{"compound": "ReGa₃", "space_group": "P4₂/mnm", "method": "r2SCAN+rVV10", "magnetization M [μB/atom]": 0.00}
{"compound": "LaNi₄(AsO₃)(AsO₅)(AsO₄)", "space_group": "P1", "method": "r2SCAN+U+rVV10", "magnetization M [μB/atom]": 0.00}
{"compound": "Hf₂CoP", "space_group": "P2₁/m", "method": "DFT-r2SCAN", "magnetization M [μB/atom]": 0.00}
{"compound": "Ta₁₀Al₆B", "space_group": "P3̄1m", "method": "DFT-r2SCAN", "magnetization M [μB/atom]": 0.00}
{"compound": "Sr₇MgTi₁₂O₃₂", "space_group": "Cm", "method": "HSEsol", "magnetization M [μB/atom]": 0.00}
{"compound": "CaEu₂Ga", "space_group": "P4/mmm", "method": "r2SCAN+rVV10", "magnetization M [μB/atom]": 0.00}
{"compound": "MgZnSi₂As₄", "space_group": "I4̄", "method": "r2SCANh", "magnetization M [μB/atom]": 0.00}
{"compound": "Mg₅₆SnSi₇N₄₈", "space_group": "F222", "method": "DFT-r2SCAN", "magnetization M [μB/atom]": 0.00}
{"compound": "Cu₈TiSn₃S₁₂", "space_group": "P1", "method": "DFT-HSE06", "magnetization M [μB/atom]": 0.00}
{"compound": "InSn2Bi", "space_group": "Pmmn", "method": "r2SCAN+rVV10", "magnetization M [μB/atom]": 0.00}
{"compound": "Ag₂HgGeTeS₃", "space_group": "Cm", "method": "r2SCAN+rVV10", "magnetization M [μB/atom]": 0.00}
{"compound": "MoCoAs", "space_group": "Pnma", "method": "DFT-r2SCAN", "magnetization M [μB/atom]": 0.02}
{"compound": "iridium", "method": "DFT-r2SCAN", "magnetization M [μB/atom]": 0.00}
{"compound": "U₃Ni₄Si₄", "space_group": "Immm", "method": "DFT-r2SCAN", "magnetization M [μB/atom]": 0.00}
{"compound": "cubic antiperovskite Sr₃PbO", "method": "DFT-r2SCAN", "magnetization M [μB/atom]": 0.00}
{"compound": "Ti₂MoAu", "space_group": "P4/mmm", "method": "DFT-r2SCAN", "magnetization M [μB/atom]": 0.00}
{"compound": "ZnTi₆N₄", "space_group": "Cmcm", "method": "revTPSS", "magnetization M [μB/atom]": 0.00}
{"compound": "NdNiSnH", "space_group": "Pnma", "method": "r2SCAN+rVV10", "remark": "4f moments left out; the magnetic order is undecided", "magnetization M [μB/atom]": 0.04}
{"compound": "Li₂Tb₂Ni₁₅", "space_group": "R3̄m", "method": "DFT-r2SCAN", "remark": "4f moments left out", "magnetization M [μB/atom]": 0.34}
{"compound": "potassium tetrafluoroaluminate", "space_group": "P2₁/m", "method": "r2SCAN+rVV10", "magnetization M [μB/atom]": 0.00}
{"compound": "SrPbGeO₄", "space_group": "P2₁2₁2₁", "method": "r2SCAN+rVV10", "magnetization M [μB/atom]": 0.00}
{"compound": "Sr₃LaZnRuO₈", "space_group": "Amm2", "method": "DFT-r2SCAN", "magnetization M [μB/atom]": 0.00}
{"compound": "Ba2SiTe4", "space_group": "P21/m", "method": "HSE06+D3", "magnetization M [μB/atom]": 0.00}
{"compound": "In₂SnTe", "space_group": "I4̄2d", "method": "HSE06+D3", "magnetization M [μB/atom]": 0.00}